[DFT (PBEsol)] ScPdNi2 (P4/mmm), neutral Ni vacancy, 32-atom cell: N(E) within ~0.4 eV of EF = 0.948 states/eV per atom, spin polarisation in the vicinity of the Fermi level = -16.23 %, maximum local spin moment = 0.212 μB
[DFT (PBEsol)] Al2Si2SO5 (Cm): Hill-averaged shear modulus GH = 76.20 GPa, aggregate Young's modulus Y (VRH) = 192.3 GPa, highest Γ-point phonon frequency of the simulation cell = 871.3 cm^-1, AlSiO₃–AlSiS₃ mixing energy (P3̄1m endmembers as reference) = 63.94 meV/atom, νH = 0.262, longitudinal wave velocity of the polycrystalline aggregate = 8.688 km s⁻¹
[r2SCAN meta-GGA] ScFeSi (100) surface (P4/nmm, no. 129), 5.8 Å thick film: WF = 4.13 eV
[DFT (PBEsol)] GeAs₅ (C2/m, no. 12): formation energy = 0.07 eV per atom
[r2SCAN+rVV10] ZrCuGe (P4/nmm, no. 129), Ni_Cu, substitution level 1/8: ΔE_sub = -0.37 eV
[r2SCAN meta-GGA] Ta3Fe (Pm-3n), Ti substituting for Ta, 1 in 24: a = 5.041 angstrom, average distance from the impurity site to the 14 nearest atoms = 2.923 angstrom, ΔV_atom/V_atom = -0.396 %
[r2SCAN meta-GGA] CoNi₃Cu₄ (112̄0) surface (R3m, no. 160), 4.9 Å thick film: N(E) within ~0.2 eV of EF = 0.664 states/eV per atom, spin polarisation in the vicinity of the Fermi level = -38.81 %, maximum local spin moment = 2.111 μB
[HSE06 hybrid DFT] Cs₂PdAuO₄ (010) surface (Amm2, no. 38), 13.0 Å thick film: calculated E_gap = 0.00 eV
[HSE06 hybrid DFT] sigma-Ni2P2O7 (P21/c), (010) surface, 14.7 Å film (remark: not the ground state): calculated E_gap = 4.38 eV
[DFT (PBEsol)] CsPSSe2 (Immm), (110) surface, 22.7 Å film: ionization potential = 4.79 eV
[DFT (PBEsol)] CsRbNbVN₄ (F4̄3m, no. 216) (remark: doubtful): mh* (harmonic average over directions) = 0.363 m₀
[PET-OMat-S (machine-learned potential)] CoIn8 (P-62m): cell volume per atom = 24.6 Å^3/atom
[DFT-LDA] Y₆SiC₂I₆ (C2/m, no. 12): cell volume per atom = 27.0 Å^3/atom
[DFT (PBEsol)] Ba₂TiRuO₆ (Fm3̄m, no. 225): N(E) within ~0.4 eV of EF = 0.532 states/eV per atom
[DFT (PBEsol)] pyrite PtN₂, Au_Pt, substitution level 1/8: calculated largest energy gap near the Fermi level = 0.766 eV, calculated HOMO-LUMO energy gap ΔEHL = 0.000 eV
[MACE-MPA-0+D3(BJ) (machine-learned potential)] Ba₃Sc₄O₉ (R3̄m, no. 166): Hill-averaged shear modulus GH = 67.16 GPa, aggregate Young's modulus Y (VRH) = 171.0 GPa, elastic stiffness constant C11 = 240.5 GPa, elastic stiffness constant C12 = 80.67 GPa, elastic stiffness constant C13 = 53.81 GPa, elastic stiffness constant C33 = 273.2 GPa